Calculated properties

| Crystal | Symmetry | System | Functional | Remark | Electron affinity χ [eV] | expt. |
|---|---|---|---|---|---|---|
| SiS | - | two-dimensional structure | HSEsol | - | 4.61 | - |
| InGeBr3 | R-3 | (10-10) surface, 8.4 Å thin film | GGA-PBEsol | - | 3.43 | - |
| ordered In0.25Al0.75As0.75Sb0.25 | Cm | (010) surface, 4.2 Å thin film | r²SCAN | - | 3.61 | - |
| SrPb4Se5 | Immm | (010) surface, 9.2 Å film | HSEsol | - | 3.31 | - |
| Ge5Si | P21 | (100) surface, slab thickness 11.8 Å, H-passivated | GGA-PBEsol | - | 3.95 | - |
| Zn3S2Se | P31m | (10-10) surface, 5.8 Å thin film | HSE | - | 3.16 | - |
| Al2TeSe4 | I4/m | (100) surface, 11.2 Å thin film | MGGAC | - | 4.85 | - |
| Na2ZrCl6 | R-3 | two-dimensional structure, 1-layer | r2SCAN+D3(BJ)-ATM | - | 4.26 | - |
| CuTa2O6 | P-1 | (100) surface, 7.3 Å thin film | GGA-PBEsol | not the ground state | 5.57 | - |
| AsSeCl | P21/m | two-dimensional structure, 1-layer | HSEsol | - | 4.73 | - |
| CdSe | Pmmn | (100) surface, 8.6 Å thin film | HISS | - | 4.07 | CdSe (wurtzite, P63mc): electron affinity = 4.95 eV (300 K) |
| CaZnSi | P63/mmc | (11-20) surface, 10.4 Å thin film | GGA-PBEsol | - | 3.85 | - |
| W2Mo3S2Se8 | - | sheet | r²SCAN | - | 3.99 | - |
| LaPtAs | I41md | (110) surface, 5.9 Å thin film | r²SCAN | - | 3.30 | - |
| baddeleyite-type HfO2 | - | (110) surface, 7.2 Å thin film | r2SCAN+D3(BJ) | - | 1.77 | HfO2 (phase not stated): electron affinity = 2.5 eV |
| SnTeS4 | P2/m | two-dimensional structure, N = 2 layers | r2SCAN+D3(BJ) | - | 5.14 | - |
| ordered Rb0.5K0.5Br0.5I0.5 | P4/mmm | (110) surface, 13.8 Å thin film | LDA | - | 2.17 | - |
| AuSnSbTe3 | P21/m | (010) surface, 8.6 Å thin film | r²SCAN | - | 4.08 | - |
| MgSn2Sb2 | Cmc21 | (010) surface, 8.6 Å film | GGA-PBEsol | - | 4.24 | - |
| Na2TiO3 | - | film, in (001) orientation,, around 8 angstroms thick, outermost sodium swapped out for silver | r²SCAN | - | 3.46 | - |
| ZrPt2Se5Te | Cm | sheet, 2 layers | TASK | doubtful | 4.18 | - |
| Cu2CdGeSe4 | Pmn21 | (110) surface, 10.4 Å thin film | r2SCAN+rVV10 | - | 3.96 | - |
| In2S3 | Cmc21 | two-dimensional structure, 1-layer | r2SCAN+D3(BJ) | - | 4.73 | - |
| RbBaBr3 | Pmmn | (100) surface, 7.3 Å thin film | GGA-PBEsol | - | 1.56 | - |
| Ga3Al2As5 | I-4m2 | (100) surface, 6.0 Å film | HSE03 | - | 4.75 | - |
| Mg2Cd3Se2Te3 | Imm2 | (100) surface, 8.9 Å film | GGA-PBEsol | doubtful: the cells may differ in a second way, such as a distortion that only some of them made, so their differences needn't come from the stated change | 3.96 | - |
| NaHS | R3m | (11-20) surface, 6.6 Å film | r²SCAN | - | 1.84 | - |
| ZrTiSnS6 | - | Vac_Sn[0] in a sheet, calculated in a cell of 36 atoms | r²SCAN | - | 5.79 | - |
| Ca2WO5 | C2 | (001) surface, 5.4 Å thin film | HSEsol | - | 1.39 | - |
| hexagonal LaBr3 | P63/m | (0001) surface, 15.6 Å film | sX-LDA | - | 3.11 | - |
| HfW2O8 | P-3m1 | two-dimensional structure, 1-layer | r2SCAN+D3(BJ) | - | 4.96 | - |
| ordered MoS0.5SeTe0.5 | - | Sb_Te in a sheet, with 12.5% antimony | LDA | doubtful | 5.23 | - |